Calculated properties

With RPBE//r²SCAN+rVV10, we obtain for bis(ethylbenzene)molybdenum adsorbed on bare (0001) face of ruthenium (lateral cell area: 1.01 nm²) (remark: not checked against measurements; a structure isn't fully relaxed; crowded by its periodic images; the adsorbed molecule has a nearly broken bond) a molecular adsorption energy (negative if bound) of 0.80 eV.

With r²SCAN+rVV10//rev-vdW-DF2, we obtain for adsorbed layer of W atoms on Si-terminated tetragonal WSi2(112) (simulation cell of 1.24 nm² in the surface plane) (remark: not checked against measurements; at best metastable in rev-vdW-DF2) a mean formation energy per adsorbate (18.5 per nm², against W(s)) of 0.97 eV.

With r²SCAN+rVV10, we obtain for the reaction Si2H6 → SiH2(SiH3)* + H* (opening one of the surface's Si-O bonds) on dehydrated surface of amorphous SiO2 bearing strained, exposed Si centers and 1.4 free OH groups per square nanometer (lateral cell area: 1.45 nm²) (remark: not checked against measurements; one patch of a glass that a learned potential made; the slab has a lower form) a reaction energy (from the separated reactants to the adsorbed products) of -1.69 eV.

With rev-vdW-DF2//r²SCAN+rVV10, we obtain for HCl on 4H-polytype SiC(0001) whose top Si atoms each carry one OH (coverage 1.02 × 10¹⁴ cm⁻², molecular state) (remark: not checked against measurements; an idealized termination) an adsorption energy (negative if bound) of -0.29 eV.

Calculations on SiH4* → SiH3* + H* on acac-precovered Rh(111) (1.9 acac/nm²) (1.57 nm² cell, acac: acetylacetonate) with RPBE//rev-vdW-DF2 (remark: any barrier to entering the layer is left out; the saddle is mainly another motion than the bond's breaking) yield an energy of the transition state relative to the gas-phase reactant of 0.47 eV.

Calculations on the 11 O atoms (those within 4 Å of the defect) at an O vacancy holding one H (charge -1; as H on metal; the missing O was bonded to 2 In and 2 Zn; nearest metals Zn at 2.0 Å, In at 2.1 Å, In at 2.3 Å, Zn at 2.4 Å and Ga at 2.7 Å) in amorphous 2:1:2 indium-gallium-zinc oxide with DFT-r2SCAN (remark: not checked against measurements; a learned potential made the glass; it may ionize in a larger cell; metals trap two of the electrons, and in HSE06 such forms are almost never as stable as charge +1; without the cell's charged background, about 0.2 eV higher per unit of positive charge) yield a mean initial-state O 1s binding-energy shift (relative to the same atoms without the defect) of 0.03 eV.

Calculations on the reaction O-H* + MoCl5 → O-MoCl4* + HCl at a full inhibitor layer of acetylacetone (enol) (bound by Hacac + OH* → C5H7O2* + H2O; 3.3 per nm²), less one molecule per cell, on amorphous HfO2 with 6.7×10¹⁴ OH/cm² (10 Pa gas pressure, 1.19 nm² cell) with transition-state theory on optB88-vdW//r²SCAN+rVV10 (remark: not checked against measurements; one patch of a glass that a learned potential made; with estimated vibrations) yield a log10 of the net rate per site in s⁻¹, ignoring competing reactions (250 °C) of 2.1, a log10 of the net rate per site in s⁻¹, ignoring competing reactions (400 °C) of 1.5 and a log10 of the net rate per site in s⁻¹, ignoring competing reactions (550 °C) of 1.1.

With DFT-r2SCAN, we obtain for Mg diffusing interstitially in β-trisilicon tetranitride [P63/m] (path: the lowest for long-range travel along one line, charge +2) (remark: not checked against measurements) a lowest principal value of the saddle's elastic dipole less the ground state's orientation average (positive if it expands the crystal) of -0.6 eV, a middle principal value of the saddle's elastic dipole less the ground state's orientation average (positive if it expands the crystal) of 0.4 eV and a highest principal value of the saddle's elastic dipole less the ground state's orientation average (positive if it expands the crystal) of 0.4 eV.

Calculations on the gas-phase dissociation TaCl4(OAc) → TaCl4 + OAc with r²SCAN-D4//ωB97X-D3(BJ) (remark: not checked against measurements) yield a bond dissociation energy at 0 K of 4.13 eV.

With r²SCAN+rVV10//rev-vdW-DF2, we obtain for C2H4* → 2 CH2* on the Si-terminated IrSi(011) surface (b < a < c) (remark: not checked against measurements) a reaction energy (each species adsorbed separately) of 0.03 eV.

Calculations on the etch step (*Si)GeCl3 + *Si-Cl → *Si-*Si + GeCl4(g), where the two that stay were already bonded before the step (GeCl4 leaving, with a neighbour's Cl; once the site has reacted with 2 Cl2; Ge in place of the reacting Si atom) on Si(100)-(2×1), with one Cl on each dimer atom (1.18 nm² cell) with rev-vdW-DF2//r²SCAN+rVV10 (remark: not checked against measurements; includes the strain of a crowded layer) yield a reaction energy (to the separated products, at the best site found) of -0.32 eV and a reaction energy (to the adsorbed products, before desorption) of -0.37 eV.

With B2GP-PLYP-D3(BJ)//ωB97X-D3(BJ), we obtain for gaseous GaMeBr2 (name: dibromo(methyl)gallium) a vertical ionization energy of 10.38 eV.

With DFT-r2SCAN, we obtain for an O atom (bonded to 1 In and 2 Ga; 2.32 Å from the defect) at an O vacancy (charge +2; the missing O was bonded to 2 In, 1 Ga and 1 Zn; nearest metals In at 2.3 Å, Zn at 2.4 Å, In at 2.4 Å, Ga at 2.7 Å and Zn at 3.2 Å) in a-InGaZnO4 (cooling rate 3 K/ps) (remark: such values missed their lab check; a learned potential made the glass) a quadrupole coupling C_Q of ¹⁷O of 5.54 MHz and a field-gradient asymmetry η of 0.28.

With binary-encounter-Bethe (BEB) theory on Hartree-Fock orbitals with an ωB97M-V threshold, we obtain for gaseous AgCl(CNMe) (name: chloro(methyl isocyanide)silver) (remark: not checked against measurements; Hartree-Fock's electronic state may differ from DFT's) an electron-impact ionization rate coefficient (Maxwellian electrons, kT = 2 eV) of 5.9e-16 m³/s, an electron-impact ionization rate coefficient (Maxwellian electrons, kT = 3 eV) of 4e-15 m³/s, an electron-impact ionization rate coefficient (Maxwellian electrons, kT = 5 eV) of 2.2e-14 m³/s and an electron-impact ionization rate coefficient (Maxwellian electrons, kT = 10 eV) of 1e-13 m³/s.

Calculations on MoF6 adsorbed on bare (110) face of tungsten (lateral cell area: 1.13 nm²) with RPBE//r²SCAN+rVV10 (remark: not checked against measurements) yield a molecular adsorption energy (negative if bound) of -1.36 eV.

With r²SCAN+rVV10, we obtain for antipolar orthorhombic (Pbca) Hf0.5Zr0.5O2 with Mg on 3.12% of the cation sites and compensating vacancies on 1.56% of the O sites (clamped to the polar phase's (111) plane at -3% biaxial strain, in its own lowest orientation, one quasi-random Zr16Hf15MgO63 cell) (remark: not checked against measurements) an energy relative to the polar Pca21 film of -24.0 meV per formula unit.